According to r2SCAN+rVV10 on rescaled PBEsol geometries, a (112)-oriented titanium mononitride surface (Fm-3m, No. 225) (unreconstructed, vicinal to Ti-ended (111), lowest-energy edge termination in PBEsol at midway chemical potentials, whose least coordinated atom is N with 3 neighbours, with 1.3 more N atoms per period than the crystal and its terraces would have) (remark: not checked against measurements; run without spin, though a magnetic state lies lower) has a work function of 4.0 eV. Experiment gives TiN (Fm-3m) a work function of 3.74 eV. At the CCSD(T)//ωB97X-D3(BJ) level, the gas-phase ion-pair formation e⁻ + BH(tBu)2 → BH(tBu)⁺ (rearranged) + tBu⁻ + e⁻ (remark: not checked against measurements) shows a thermochemical threshold energy at 0 K of 10.03 eV.